DFT results

In-Ga-Zn oxide (amorphous, 2:1:3 metal atomic ratio), In atom (bonded to 5 O; to 6 O without the defect; 2.04 Å from the defect) at an O vacancy (charge 0; the missing O was bonded to 1 In, 1 Ga and 2 Zn; nearest metals Zn at 1.6 Å, Zn at 1.6 Å, In at 2.0 Å, Ga at 2.3 Å and Zn at 3.3 Å); HSE06 on r2SCAN geometries (remark: such values missed their lab check, which had only other elements; a learned potential made the glass); indium-115 quadrupolar coupling C_Q 276 MHz
amorphous oxide of In and Ga in the atomic ratio 2:1, In atom (bonded to 5 O; 3.93 Å from the defect) at interstitial H (charge +1; as a hydroxyl; nearest metals In at 2.5 Å, In at 2.7 Å, In at 2.7 Å, In at 2.8 Å and In at 2.9 Å); r2SCAN (remark: such values missed their lab check, which had only other elements; a learned potential made the glass; the sign means little, as η is near 1); indium-115 quadrupolar coupling C_Q 160 MHz; η (EFG) 0.97